DFT results

formula & case & method & remark & kB T² d ln k_des/dT for molecular desorption at 250 °C [eV] & log10 of the rate constant for non-dissociative desorption in s⁻¹ at 150 °C & log10 of the rate constant for non-dissociative desorption in s⁻¹ at 250 °C & log10 of the rate constant for non-dissociative desorption in s⁻¹ at 350 °C & log10 of the rate constant for non-dissociative desorption in s⁻¹ at 450 °C \\
\hline
hydroxyl-covered (-111) face of monoclinic-phase HfO2 with 2.3 singly coordinated and 2.3 bridging OH species per nm² & MoCl5 adsorbed, surface cell area 1.31 nm² & transition-state theory on ωB97M-V//r2SCAN+rVV10 & not checked against measurements; includes a rearrangement of the surface & 3.29 & -21.8 & -14.3 & -9.2 & -5.5 \\